Calculated properties

ωB97M-V/SMD//B3LYP-D4 run on wet-etch step in which aqueous HCl cleaves the Si-H bond on silicon (modeled as the cluster Si(SiH₃)₃-H), 1 M pre-complexed etchant, +3 explicit H2O, direct reaction, no adduct formed (remark: this method missed its lab check; the change with temperature is unreliable) finished: Gibbs energy barrier at 80 °C (largest rise from the reactants or any minimum reached first) = 109.3 kJ/mol, log10 of the Eyring rate per bond in s⁻¹ (80 °C, 1 mol/L of preassociated etchant) = -3.3